DFT (r2SCAN) predicts that cubic La12Co6Sn (No. 204) has a ΔE_f of -0.11 eV atom⁻¹. DFT (r2SCAN) predicts that ZrMn4Si2 (P42/mnm) has a ΔE_f of -0.45 eV atom⁻¹. DFT (r2SCAN) gives tetragonal Ca3LaMnBi5 (No. 129) a ΔE_f of -0.71 eV atom⁻¹. r2SCAN+U predicts that trigonal ScTiRuO6 (No. 149) has a ΔE_f of -2.63 eV atom⁻¹. DFT (r2SCAN) gives orthorhombic Sr2Fe3PoO6 (No. 42) a ΔE_f of -2.01 eV atom⁻¹. hybrid DFT (HSE06) gives Fe2GaO4 (P4122) a ΔE_f of -1.78 eV atom⁻¹. DFT (r2SCAN) gives orthorhombic Ti2AuGa (No. 63) a ΔE_f of -0.50 eV atom⁻¹. DFT (PBEsol) predicts that tetragonal Ti2Co2NiCuIn2 (No. 115) has a ΔE_f of -0.26 eV atom⁻¹. DFT (r2SCAN) predicts that orthorhombic TiV3N4 (No. 65) has a ΔE_f of -1.43 eV atom⁻¹. r2SCAN+rVV10 gives monoclinic Au5SbS4 (No. 14) a ΔE_f of -0.07 eV atom⁻¹. DFT (r2SCAN) gives orthorhombic Ba2Mg3Sn2 (No. 63) a ΔE_f of -0.55 eV atom⁻¹. r2SCAN+rVV10 predicts that triclinic Al2MoSe4 (No. 1) has a ΔE_f of -0.82 eV atom⁻¹. DFT (r2SCAN) predicts that tetragonal V3Fe5Zn2 (No. 99) has a ΔE_f of -0.05 eV atom⁻¹. r2SCAN+rVV10 gives triclinic Sn7Se50 (No. 1) (spin-restricted) a ΔE_f of -0.15 eV atom⁻¹. DFT (r2SCAN) gives triclinic Sn3Si (No. 2) a ΔE_f of 0.06 eV atom⁻¹. DFT (r2SCAN) predicts that orthorhombic Sr6Ni3O10 (No. 71) has a ΔE_f of -2.35 eV atom⁻¹.